DFT results

Crystal  Symmetry  Case  Method  Remark  Result
MgO  Fm-3m  Hg on Mg's site, net spin 1 μB at charge -1 and 0 μB at charge -2  HSE06  -  ΔQ (-1/-2) 1.22 amu^½ Å; largest atomic displacement between the -1 and -2 charge states 0.09 angstrom
cubic Y2O3  Ia-3  vacancy of Y, on the Y site with 6 O neighbours at a mean 2.28 Å, net spin 3 μB at charge +2 and 2 μB at charge +1  HISS  the spin is unsure  ΔQ (+2/+1) 2.77 amu^½ Å; largest atomic displacement between the +2 and +1 charge states 0.18 angstrom
monoclinic ZrO2  P21/c  Fe on Zr's site, net spin 5 μB at charge -1 and 4 μB at charge -2  HSE06  -  ΔQ (-1/-2) 1.51 amu^½ Å; largest atomic displacement between the -1 and -2 charge states 0.16 angstrom
4H-SiC  P63mc  Y on Si's site, on the quasi-cubic site of Si, net spin 1 μB at charge 0 and 0 μB at charge -1  HISS  -  ΔQ (0/-1) 1.57 amu^½ Å; largest atomic displacement between the 0 and -1 charge states 0.14 angstrom